transition-state theory on r²SCAN+rVV10 gives the reaction Zn(C2H5)2(g) → ZnC2H5* + C2H5* (dissociative adsorption; ZnC2H5 goes to the Sb atom and C2H5 to the Ga atom) at two bonded surface atoms (bare Ga and bare Sb) on unpassivated clean GaSb(110) surface (1.58 nm² cell) (remark: this method missed its lab check on barriers) a log10(k/s⁻¹) from the adsorbed state at 400 °C of 11.3, a log10(k/s⁻¹) from the adsorbed state at 550 °C of 11.5 and a log10(k/s⁻¹) from the adsorbed state at 700 °C of 11.6.
rev-vdW-DF2 predicts that the band of the torsion of OH bonded to Si (mixed with the motion of the slab's own bonds; skeletal bend at Si bonded to four O; the higher in wavenumber of 2 such; one mode per cell) at the reacting site after the step O-H* + SiMe3(OEt) → O-SiMe2(OEt)* + CH4 on a-SiO₂ (4.1 OH/nm²) (1.5 nm² cell) (remark: such values missed their lab check in r2SCAN+rVV10; one small patch, and a learned potential made the glass; the product may have lower forms; less sure, as it couples to atoms that were held) has a harmonic vibrational frequency of 785 cm-1.